| Compound | Functional | Nearest-neighbor Rh distance at the lowest-energy site [angstrom] | Height above the topmost atom of the clean surface at the most stable adsorption site [angstrom] | Bader charge in the most favourable adsorption site [e] | Adatom local spin magnetic moment, magnitude, by Hirshfeld analysis at the energetically most favourable site [μ_B] | hcp-hollow energy minus fcc-hollow energy [eV] |
|---|---|---|---|---|---|---|
| single W atom adsorbed on the Rh(111) surface at a biaxial tensile strain of 1.5% | GGA-PBEsol | 2.28 | 1.59 | 0.75 | 0.00 | -0.193 |